DFT results

At the r2SCAN+rVV10 level, tetragonal GaKS2 in I-42d, tetragonal shows a mass per unit volume of 2.93 g/cm^3 and an E_coh per atom of 3.71 eV atom⁻¹.
According to r2SCAN+D4, monoclinic Lu2SbS3I3 in P21/m, monoclinic has a volume of 33 Å^3/atom.
According to DFT-r2SCAN, SrLaVTcO6 in P21 has a mass per unit volume of 6.43 g/cm^3 and an E_coh per atom of 6.24 eV atom⁻¹.
At the DFT-PBE level, NaCrTe3 in Cmcm shows a volume of 31 Å^3/atom.
At the r2SCAN+U+rVV10 level, NaLaFeO4 in P4/nmm shows a mass per unit volume of 5.25 g/cm^3, a ΔE vs. competing phases of 89 meV per atom and a DOS at E_F of 0.27 per eV per atom.
According to DFT-PBE, HfTiNi2Si2 in P21/m has an E_form of -0.9 eV atom⁻¹.
According to DFT-r2SCAN, tetragonal BeCo2USi in P4/nmm, tetragonal (spin-paired calculation) has an E_form of -0.3 eV atom⁻¹.
At the HSEsol level, monoclinic TiTlCsO3 in P21/m, monoclinic shows a volume of 20 Å^3/atom.
At the DFT-HSE06 level, cubic ordered Hf0.25Zr0.75IrSb in P-43m, cubic shows a calculated E_g (direct) of 2.03 eV.
According to DFT-r2SCAN, Al3PSe3 in Pc has a mass per unit volume of 3.49 g/cm^3, a ΔE vs. competing phases of 11 meV per atom and an E_coh per atom of 4.03 eV atom⁻¹.
At the DFT-PBE level, cubic CrTe2 in Fd-3m, cubic shows a DOS at E_F of 0.64 per eV per atom.
According to r2SCAN+U, triclinic TaMnLi3O5 in P-1, triclinic has a calculated band gap E_g of 3.0 eV.
At the r2SCAN+U level, orthorhombic VCrCa2O6 in Ima2, orthorhombic shows a mass per unit volume of 4.16 g/cm^3.
At the DFT-r2SCAN level, KCr5Te4Se4 in C2/m shows an E_form of -0.7 eV atom⁻¹.
According to r2SCAN+rVV10, orthorhombic CuFrCl3 in C2221, orthorhombic has an E_form of -1.4 eV atom⁻¹.
According to DFT-r2SCAN, orthorhombic VCu2LiO4 in Pmn21, orthorhombic has an E_form of -1.7 eV atom⁻¹.